Calculated properties

crystal; symmetry; system; method; result
C2SiTi; R3m, no. 160; -1% biaxial strain in the (0001) plane; rev-vdW-DF2; volume 12 Å³ per atom
Mg7S2Se3Te2; R3m, no. 160; -; PET-OMAD-S (machine-learned potential); "elastic constant C44 10.08 GPa; Poisson's ratio (Hill average) 0.369; longitudinal speed of sound in a polycrystal 4.323 km/s; transverse speed of sound in a polycrystal 1.969 km/s; elastic Debye temperature 220.5 K"
YNbO4; I41/amd; -; r²SCAN+D3(BJ)-ATM; energy of formation -3.4 eV per atom
Y-Sc-Zr compound YScZr; P3m1, no. 156; -; DFT-PBEsol; "lowest optical phonon at the zone centre (negative if imaginary) 60.14 cm⁻¹; resistivity from phonons at 300 K (in the basal plane) 69.56 μΩ cm; resistivity from phonons at 300 K (along c) 139.6 μΩ cm; electron-phonon coupling constant λ 0.756; electrons' mean free path at 300 K 1.857 nm"
CCr2NTi2; Imma, no. 74; -; PBEsol+DMFT; calculated band gap 0.0 eV
cobalt iridium germanide (CoIrGe2); Pmn21, no. 31; +2% uniaxial strain along [010]; DFT-r2SCAN; "lattice constant a 3.390 Å; lattice constant b 5.503 Å; lattice constant c 6.187 Å; density 11.41 g/cm³; mean distance to the nearest neighbour 2.401 Å; shortest distance from Ir to its first shell of neighbours 2.407 Å"
cobalt germanide (CoGe2); Cmce, no. 64; -; AM05; density of states within about 0.4 eV of the Fermi level 0.455 states/eV per atom
W-Mo-Pd compound WMoPd4; P4/mmm, no. 123; -; SOGGA; volume 15 Å³ per atom